Computed values

Formula  Symmetry  System  Theory  Remark  Result
Mg5Tc2N8 (magnesium technetium nitride)  #6  Cu_i  r2SCAN  with one Mg atom pushed out of its site, may include the filling of a band  binding energy Eb of one inserted Cu atom 0.10 eV
Mg3In36CrN40 (magnesium indium chromium nitride)  #6  Cu_i  r2SCAN  may include the filling of a band  binding energy Eb of one inserted Cu atom -1.29 eV
LiInHfZrS6  C2/c  interstitial Cu  r2SCAN+rVV10  may include the filling of a band  binding energy Eb of one inserted Cu atom 0.09 eV
gadolinium molybdate  #32  Cu_i  r2SCAN  -  binding energy Eb of one inserted Cu atom -2.15 eV; effective volume of one added copper atom -9.5 Å3; change in the cell's net magnetic moment due to a single copper interstitial 1 Bohr magnetons
LiInZr2S6  I41/amd  interstitial Cu  r2SCAN+rVV10  may include the filling of a band  binding energy Eb of one inserted Cu atom 0.22 eV
Hg2GeO4  #70  Cu_i  r2SCAN  may include the filling of a band  binding energy Eb of one inserted Cu atom -1.14 eV
Na2BiNbO6 (sodium bismuth niobium oxide)  #148  Cu_i  r2SCAN  -  binding energy Eb of one inserted Cu atom -0.72 eV; effective volume of one added copper atom 18.6 Å3; change in the cell's net magnetic moment due to a single copper interstitial 1 Bohr magnetons
LiScHf3Te4Se4  #156  Cu_i  r2SCAN+rVV10  in a cell of 13 atoms, may include the filling of a band  binding energy Eb of one inserted Cu atom -0.78 eV
aluminium chromate  #60  Cu_i  r2SCAN  -  binding energy Eb of one inserted Cu atom -0.11 eV; effective volume of one added copper atom -11.2 Å3; change in the cell's net magnetic moment due to a single copper interstitial 1 Bohr magnetons